{"formula": "clean α-Al2O3(0001) surface", "case": "O atom (bonded to C, and to Al of the surface; one of 2 alike) of intact adsorbed CO2, θ = 0.73 nm⁻²", "xc": "r²SCAN on r²SCAN+rVV10 geometries", "ground-state QTAIM charge of O [e]": -1.29, "Bader charge on core-ionised O, counting the hole's positive charge [e]": -0.73, "increase in the adsorbate's Bader electron population with the core hole (an overestimate of the charge transfer)": 0.30}
{"formula": "monoclinic HfO2", "sg": "P21/c", "case": "F on O's site next to In on Hf's site, charge 0, on the O site with 3 Hf at 2.04 to 2.14 Å", "xc": "r²SCAN", "net Bader charge of one oxygen atom located 2.1 Å from the center of the defect, for the lower-valued of 2 kinds of site there [e]": -1.35, "Bader charge on a single O atom at 2.1 Å from the defect centre, the higher of 2 distinct values there [e]": -1.28, "net Bader charge of one oxygen atom located 2.2 Å from the centre of the defect [e]": -1.28, "net Bader charge of one oxygen atom located 2.4 Å from the centre of the defect [e]": -1.33, "net Bader charge of one hafnium atom located 2.6 Å from the centre of the defect [e]": 2.65, "net Bader charge of one hafnium atom located 2.7 Å from the centre of the defect [e]": 2.67}
{"formula": "α-quartz silica", "case": "(O_i–O_i) defect complex, charge state -2", "xc": "r²SCAN", "net Bader charge of one oxygen atom located 2.6 Å from the centre of the defect [e]": -1.62, "net Bader charge of one oxygen atom located 2.7 Å from the centre of the defect [e]": -1.60, "net Bader charge of one oxygen atom located 2.9 Å from the centre of the defect [e]": -1.62, "net Bader charge of one silicon atom located 3.0 Å from the centre of the defect [e]": 3.24, "net Bader charge of one oxygen atom located 3.1 Å from the centre of the defect [e]": -1.59, "net Bader charge of one oxygen atom located 3.3 Å from the centre of the defect [e]": -1.60}
{"formula": "amorphous InGaZnO4 with 6.9 OH groups/nm²", "case": "surface O atom (bonded to 2 Ga, and to Zn of the adsorbate; 1.2 Å below the adsorbate-free surface's top heavy atom) beside the adsorbed product of the step O-ZnEt* + H2O → O-Zn(OH)* + C2H6 (earlier: ZnEt2 binds at O-H and loses Et as C2H6), θ = 0.86 nm⁻²", "xc": "r²SCAN on r²SCAN+rVV10 geometries", "remark": "one small patch, and a learned potential made the glass; the surface is metastable, as it has a lower form; the product may have lower forms", "ground-state QTAIM charge of O [e]": -1.30, "Bader charge on core-ionised O, counting the hole's positive charge [e]": -0.78}